First-principles data

TPSS predicts that MnCsI3 [P63/mmc, #194] has a net moment of 0.00 μB/atom.
PBE+D3(BJ) predicts that ordered Ga0.75Al0.25N [Pm, #6] (Pm order with 38% unlike pairs) has an energy of formation of -0.82 eV/atom.
DFT (r2SCAN) predicts that PbHgS2 [P4/mmm, #123] has a density of states within about 0.2 eV of the Fermi level of 0.202 states/eV per atom and a mean Fermi velocity of 7.491 10⁵ m/s.
PBE+D3(BJ) predicts that MoNb3S5Se3 [Pm, #6] (remark: doubtful) has a density of states within about 0.4 eV of the Fermi level of 0.615 states/eV per atom.
DFT (PBEsol) gives ordered Ta0.5Nb0.5P [Pc, #7] (Pc order with 38% unlike pairs) a volume of 15.5 Å³/atom.
PET-MAD-S 1.6 (machine-learned potential) gives Al3As2Sb [P3m1, #156] (remark: without LO-TO splitting) a top optical phonon of 367 cm-1.
PET-MAD-S 1.6+D3(BJ) (machine-learned potential) predicts that TiO2 [Pa-3, #205] (on the lattice of SnO2) has a shear modulus (Hill average) of 71.77 GPa, a Young's modulus (Hill average) of 182.4 GPa, an elastic constant C11 of 250.4 GPa, an elastic constant C12 of 73.76 GPa, an elastic constant C44 of 62.45 GPa and a Poisson's ratio (Hill average) of 0.271. Experimentally, unstrained TiO2 (phase not stated) has a Young's modulus of 289.4 GPa (single crystal) and a Poisson's ratio of 0.28 (polycrystal, 298 K). Experimentally, unstrained TiO2 (rutile, P42/mnm) has a shear modulus of 115 GPa (isotropic average).
DFT (r2SCAN) gives Zn3FeSi2O8 [P21/c, #14] a largest spin moment on one atom of 3.650 μB.
AM05 predicts that Sc2YN3 [I4/mmm, #139] (-2.25% biaxial strain in the (110) plane, other dimensions held) has a calculated band gap of 0.00 eV.
r²SCAN+D3(BJ) predicts that HfWS4 [P-6m2, #187] has a volume of 19.9 Å³/atom.
DFT (PBEsol) gives Ti3SiO8 [C2/m, #12] (+1% biaxial strain in the (001) plane) a volume of 9.8 Å³/atom.
PET-OMAD-S (machine-learned potential) gives Nb2TaTi [Pmmm, #47] an energy of formation of 0.03 eV/atom.
BLYP gives WGeSn [C2/m] a calculated band gap of 0.00 eV.
DFT (PBEsol) gives Ga3AsSb2 [P3m1, #156] (+3.6% uniaxial strain along [1-100], other dimensions held) a mean distance to the nearest neighbour of 2.569 Å, a shortest distance from Sb to its first shell of neighbours of 2.637 Å and a longest distance from Sb to its first shell of neighbours of 2.670 Å.
DFT (PBEsol) predicts that an atomically thin sheet of BiSbSe3 (+1% biaxial strain in its plane) has an energy relative to the unstrained cell of 1.359 meV/atom and a mean in-plane stress, positive in tension of 0.867 N/m.
DFT (PBEsol) gives orthorhombic FeS2 (+1% biaxial strain in the (001) plane) (remark: doubtful) a hole mass (harmonic mean over directions) of 0.856 m_e.
PET-OMat-S (machine-learned potential) gives Fe4Co3Ni [P4/mmm] an elastic constant C44 of 117.1 GPa.
DFT (r2SCAN) gives β-Sn3N4 [P63/m] a volume of 16.7 Å³/atom.
r²SCAN+rVV10 predicts that CuNi2Co [Cmmm, #65] has a net moment of 0.77 μB/atom.
DFT (r2SCAN) predicts that ordered In0.5Al1.5O3 [R-3, #148] (on the lattice of GaAl3O6) has a lowest optical phonon at the zone centre (negative if imaginary) of 125.0 cm⁻¹, a mean electronic relative permittivity of 3.171, a long-wavelength refractive index (mean over directions) of 1.781 and a birefringence (extraordinary less ordinary index) of -0.075.
DFT (PBEsol) predicts that HfO2 [Pca21, #29] has a mean electron mass of 1.83 m_e.
HSE06@PBE predicts that Cd2Mg2Te3Se [C2, #5] (-1% biaxial strain in the (001) plane) has a calculated smallest direct gap of 2.201 eV.
DFT (PBEsol) gives Zn2Cd2S3Se [P3m1, #156] a volume of 22.7 Å³/atom.
DFT (PBEsol) predicts that Ti2ZrSr3O9 [P-3m1, #164] has an energy of formation of -3.27 eV/atom.